Calculated properties

At the r2SCAN+rVV10 level, the band of the rock of CH2 bonded to C and N (mixed with the rock of CH3 bonded to C; the highest in wavenumber of 3 such; 2 modes per cell) at the reacting site after the step O-H* + Hf(NEt2)4 → O-Hf(NEt2)3* + HNEt2 on low-cristobalite SiO2(101) (single-silanol coverage: 4.9 nm⁻²) (1.6 nm² supercell) (remark: such values missed their lab check in r2SCAN+rVV10; the product may have lower forms) shows an intensity-weighted mean harmonic frequency of 1203 cm⁻¹.